Computed values

formula & space group & theory & remark & ΔE_C* − ΔE_O* (RPBE) [eV] \\
\hline
ZrTiW$_{4}$ & F-43m & RPBE & +2.54 eV on another face & 2.93 \\